Computed values

When GaInSTe in Pmn21, no. 31 (+3% uniaxial strain along [100], other dimensions held) is calculated with GW (G0W0@PBE) (remark: doubtful), the computed band-gap energy is 1.38 eV.

We ran optB88-vdW on yellow ITl and found that its bulk modulus B is 17 GPa. When it is measured, the bulk modulus is 17.1 GPa.

When HfO8Ti2Zr in C222, no. 21 is calculated with PET-OMat-S (machine-learned potential), the volume per atom is 13.0 Å³ per atom.

We ran PBE on Ag2In in Cm (+2.4% biaxial strain in the (001) plane) and found that its electronic density of states near the Fermi level (within about 0.2 eV) is 0.263 states/eV per atom, its elastic strain energy is 6.736 meV atom⁻¹ and its avg. in-plane stress (+ = tension) is 2.095 GPa.

We ran HSE06 on Li3STe3V in R3m, no. 160 and found that its computed band-gap energy is 1.69 eV.

When a sheet of W2SSe3 is calculated with SCAN (remark: doubtful), the EA is 3.91 eV.

When wurtzite ZnS in P63mc is calculated with rev-vdW-DF2, the formation enthalpy is -0.92 eV per atom. As measured, ZnS (zinc blende, F-43m) has a formation enthalpy of -203 kJ/mol (298 K).

When CdZnSe2 in R3m is calculated with LDA (remark: without LO-TO splitting), the maximum zone-center phonon frequency (no LO-TO splitting) is 236 1/cm.